6-cation-layer free-standing (10-10) slab of hexagonal wurtzite AlN (P63mc), 3×2 cell, bare, doped with 1 In for Al per 92 Å² cell, dopants in the second cation layer by r²SCAN on r²SCAN+rVV10 geometries (remark: not checked against measurements) => solution energy (taking up wurtzite InN and giving off wurtzite AlN) 0.519 eV per In, change on doping in the vacuum-level step (face near the dopants minus far face) -0.08 eV